Simulation summary

tetragonal ordered Mg0.875Zn0.125O [P4/mmm, #123] / DFT-r2SCAN / lattice constant a: 4.213 Å / lattice constant c: 8.429 Å
MnGeTe3 [R-3] / r2SCAN+rVV10 / lattice constant a: 6.923 Å / lattice constant c: 20.54 Å / density: 5.963 g/cm³ / mean distance to the nearest neighbour: 2.599 Å / mean spacing of the layers: 6.848 Å
tetragonal zirconium(IV) oxide (ZrO2) [P42/nmc, #137] / DFT-HSE06 / lattice constant a: 3.588 Å / lattice constant c: 5.200 Å / density: 6.111 g/cm³ / mean distance to the nearest neighbour: 2.069 Å / mean distance from Zr to its 4 nearest neighbours: 2.069 Å; vs experimental value: a = 5.11 Å (tetragonal, face-centred fluorite-type cell), density 6.1 g/cm³ (tetragonal, theoretical density)
SnAgLu, film with its surfaces parallel to the (10-10) planes, around 8 Å in thickness / DFT-PBEsol / lattice constant a: 4.624 Å / lattice constant b: 7.148 Å / mean distance to the nearest neighbour: 2.852 Å / height between the outermost atoms: 6.776 Å
Cs2MnZnF6 [Fm-3m], Al substituting for Zn, 1 in 4 / DFT-r2SCAN / lattice constant a: 8.598 Å / mean distance from the doped site to its 6 nearest neighbours: 1.844 Å / change in volume per atom: 2.221 %
orthorhombic Pb3Sr5F [Fmmm, #69], As(Pb) center (9-fold site), 1 out of 12 / DFT-r2SCAN / lattice constant a: 12.27 Å / lattice constant b: 12.25 Å / lattice constant c: 15.90 Å / mean distance from the doped site to its 9 nearest neighbours: 3.370 Å / change in volume per atom: -1.601 %
tetragonal Ni3Pt2 [I4/mmm, #139] / DFT-r2SCAN / lattice constant a: 2.688 Å / lattice constant c: 17.45 Å
tetragonal Al3Cu2Ir [P4/mmm, #123] / DFT-r2SCAN / lattice constant a: 3.000 Å / lattice constant c: 8.727 Å
orthorhombic IrY2Si [Amm2, #38] / DFT-r2SCAN / lattice constant a: 3.937 Å / lattice constant b: 4.200 Å / lattice constant c: 10.64 Å / density: 7.517 g/cm³ / mean distance to the nearest neighbour: 2.722 Å / shortest distance between two atoms: 2.466 Å
trigonal dititanium nitride (Ti2N) [P-31m, #162] / DFT-r2SCAN / lattice constant a: 5.160 Å / lattice constant c: 4.752 Å / density: 4.989 g/cm³ / mean distance to the nearest neighbour: 2.085 Å / shortest distance between two atoms: 2.084 Å; vs experimental value: Ti2N (P42/mnm): density 4.91 g/cm³ (X-ray density)
tetragonal ordered Hg0.5Zn0.5S [I-42d, #122] / DFT-PBEsol / lattice constant a: 5.641 Å / lattice constant c: 11.11 Å / density: 6.205 g/cm³ / mean distance to the nearest neighbour: 2.380 Å / mean distance from Hg to its 4 nearest neighbours: 2.544 Å
monoclinic MoWSe2Te2 [C2/m, #12] / HSE06+D3 / lattice constant a: 27.83 Å / lattice constant b: 3.376 Å / lattice constant c: 5.849 Å / density: 8.568 g/cm³ / mean distance to the nearest neighbour: 2.575 Å / β of the conventional cell: 102.1 °
InGaAl2N4 [P-42c], O substituting for N, 1 in 16 / DFT-r2SCAN / lattice constant a: 4.585 Å / lattice constant c: 9.051 Å / mean distance from the doped site to its 4 nearest neighbours: 2.037 Å / change in volume per atom: 0.893 %
trigonal In2RuY6 [P31m, #157], Ge(In) center, 1 out of 6 / DFT-r2SCAN / lattice constant a: 8.460 Å / lattice constant c: 3.978 Å / mean distance from the doped site to its 9 nearest neighbours: 3.142 Å / change in volume per atom: -1.634 %
tetragonal PdTi2Si2 [P4/mbm, #127] / DFT-r2SCAN / lattice constant a: 6.240 Å / lattice constant c: 3.778 Å / density: 5.831 g/cm³ / mean distance to the nearest neighbour: 2.450 Å / mean distance from Si to its 9 nearest neighbours: 2.562 Å
trigonal Ga6Nb10C [P-31m, #162] / DFT-r2SCAN / lattice constant a: 7.747 Å / lattice constant c: 5.260 Å
IrO2 [P42/mnm], Zn substituting for Ir, 1 in 8 / DFT-r2SCAN / lattice constant a: 4.491 Å / lattice constant c: 3.154 Å / mean distance from the doped site to its 6 nearest neighbours: 2.026 Å / change in volume per atom: -0.064 %
chalcopyrite-type zinc silicon diphosphide, Ir(Si) center, 1 out of 10 / DFT-r2SCAN / lattice constant a: 5.354 Å / lattice constant c: 10.57 Å / mean distance from the doped site to its 4 nearest neighbours: 2.269 Å / change in volume per atom: 0.156 %
ScZn3InO6 [R3m], Al substituting for Zn (site 3 of 3), 1 in 9 / DFT-r2SCAN / lattice constant a: 3.349 Å / lattice constant c: 42.02 Å / mean distance from the doped site to its 4 nearest neighbours: 1.805 Å / change in volume per atom: -0.192 %
orthorhombic AlY3Se2 [Immm, #71] / DFT-r2SCAN / lattice constant a: 3.992 Å / lattice constant b: 5.873 Å / lattice constant c: 12.86 Å / density: 4.974 g/cm³ / mean distance to the nearest neighbour: 2.909 Å / shortest distance between two atoms: 2.895 Å
Ni2AuIn [P4/mmm], Ag substituting for Au, 1 in 8 / DFT-r2SCAN / lattice constant a: 4.002 Å / lattice constant c: 3.586 Å / mean distance from the doped site to its 12 nearest neighbours: 2.737 Å / change in volume per atom: -0.045 %
monoclinic Al6Ni2Pt3Co [C2/m, #12], Ge(Al) center (next to 2 Co, 2 Ni and 4 Pt), 1 out of 12 / DFT-r2SCAN (remark: not the ground state) / lattice constant a: 7.264 Å / lattice constant b: 12.70 Å / lattice constant c: 4.239 Å / mean distance from the doped site to its 8 nearest neighbours: 2.565 Å / change in volume per atom: 0.459 %
CsCaI3 [R-3c] / DFT-HSE06 / lattice constant a: 8.792 Å / lattice constant c: 21.07 Å / density: 3.912 g/cm³ / mean distance to the nearest neighbour: 3.282 Å / shortest distance between two atoms: 3.123 Å; vs experimental value: CsCaI3 (Pnma): density 4.1 g/cm³ (single crystal)
B11 AuTi [P4/nmm, #129], Co(Ti) center, 1 out of 16 / DFT-r2SCAN / lattice constant a: 3.325 Å / lattice constant c: 6.053 Å / mean distance from the doped site to its 14 nearest neighbours: 2.956 Å / change in volume per atom: -0.565 %